Computed values

WI₃ adsorbed on the W(110) surface | detailed balance with unit sticking on rev-vdW-DF2 (remark: this method missed its lab check on binding energies; a bond is so stretched that an adsorbate may be little more than its pieces; some starts fell apart, so it may be short-lived) | base-10 logarithm of the desorption rate constant in s⁻¹ at 200 °C -59.4 | base-10 logarithm of the desorption rate constant in s⁻¹ at 300 °C -45.9 | base-10 logarithm of the desorption rate constant in s⁻¹ at 400 °C -36.3
SiH₂I₂ adsorbed on the Si-terminated C54 TiSi₂(111) surface | detailed balance with unit sticking on r2SCAN+rVV10//rev-vdW-DF2 (remark: the same calculation in rev-vdW-DF2 missed its lab check on binding energies; a pose with a barely broken bond is lower; some starts fell apart, so it may be short-lived) | base-10 logarithm of the desorption rate constant in s⁻¹ at 200 °C 12.0 | base-10 logarithm of the desorption rate constant in s⁻¹ at 300 °C 12.7 | base-10 logarithm of the desorption rate constant in s⁻¹ at 400 °C 13.2
HMe-amd adsorbed on Co(0001), HMe-amd: N,N'-dimethylacetamidine | detailed balance with unit sticking on rev-vdW-DF2 (remark: this method missed its lab check on binding energies) | base-10 logarithm of the desorption rate constant in s⁻¹ at 200 °C 3.8 | base-10 logarithm of the desorption rate constant in s⁻¹ at 300 °C 6.5 | base-10 logarithm of the desorption rate constant in s⁻¹ at 400 °C 8.4
Al(N(CH₃)₂)2I(ads) on aluminum-terminated γ-TiAl(110) | detailed balance with unit sticking on optB88-vdW//rev-vdW-DF2 (remark: the same calculation in rev-vdW-DF2 missed its lab check on binding energies) | base-10 logarithm of the desorption rate constant in s⁻¹ at 200 °C -10.4 | base-10 logarithm of the desorption rate constant in s⁻¹ at 300 °C -5.1 | base-10 logarithm of the desorption rate constant in s⁻¹ at 400 °C -1.4
CH₃CHCH₂ adsorbed on the Ir(111) surface | detailed balance with unit sticking on rev-vdW-DF2 (remark: this method missed its lab check on binding energies) | base-10 logarithm of the desorption rate constant in s⁻¹ at 200 °C 3.8 | base-10 logarithm of the desorption rate constant in s⁻¹ at 300 °C 6.1 | base-10 logarithm of the desorption rate constant in s⁻¹ at 400 °C 7.8
Si-terminated PtSi(011) slab (axes b < a < c) carrying adsorbed SiH₃N(CH₃)₂ | detailed balance with unit sticking on r2SCAN+rVV10//rev-vdW-DF2 (remark: the same calculation in rev-vdW-DF2 missed its lab check on binding energies) | base-10 logarithm of the desorption rate constant in s⁻¹ at 200 °C 1.7 | base-10 logarithm of the desorption rate constant in s⁻¹ at 300 °C 4.5 | base-10 logarithm of the desorption rate constant in s⁻¹ at 400 °C 6.4
HBr adsorbed on Si-terminated NbSi2(10-12) | detailed balance with unit sticking on optB88-vdW//rev-vdW-DF2 (remark: the same calculation in rev-vdW-DF2 missed its lab check on binding energies) | base-10 logarithm of the desorption rate constant in s⁻¹ at 200 °C 11.6 | base-10 logarithm of the desorption rate constant in s⁻¹ at 300 °C 12.0 | base-10 logarithm of the desorption rate constant in s⁻¹ at 400 °C 12.3
AlH2F adsorbed on Al/Ir-terminated IrAl(110) | detailed balance with unit sticking on r2SCAN+rVV10//rev-vdW-DF2 (remark: the same calculation in rev-vdW-DF2 missed its lab check on binding energies; a bond is so stretched that an adsorbate may be little more than its pieces) | base-10 logarithm of the desorption rate constant in s⁻¹ at 200 °C -26.9 | base-10 logarithm of the desorption rate constant in s⁻¹ at 300 °C -19.4 | base-10 logarithm of the desorption rate constant in s⁻¹ at 400 °C -14.2